Simulation summary

With HSE06 hybrid DFT, we obtain for the (100) surface of Fe2Co2Ni (I4mm) (6.1 Å film) (remark: doubtful: the run may have ended in a false, metastable or unconverged electronic or spin state) a WF of 3.99 eV.
Calculations on a $\mathrm{B_{Ga}}$ center (site 5 of 5) in Ga$_7$AlP$_6$As$_2$ (Cmm2, orthorhombic) (14.3% B) with DFT-LDA yield a calculated largest energy gap near the Fermi level of 0.890 eV and a calculated ε(lowest unoccupied) − ε(highest occupied) of 0.890 eV.